Simulation summary

* α-cristobalite SiO2(101) with a single-silanol density of 4.9 nm⁻², band of the torsion of OH bonded to Si (mixed with the bend of OH bonded to Al; one mode per cell) at the reacting site before the step Al-O-H* + Hf(NMe2)4 → Al-O-Hf(NMe2)3* + HNMe2 (earlier: AlMe3 monomer binds at O-H and loses Me as CH4, then H2O replaces the grafted group's Me with OH, releasing CH4 (twice)), 1.6 nm² cell: r2SCAN+rVV10 (remark: such values missed their lab check in r2SCAN+rVV10) harmonic frequency 911 cm^-1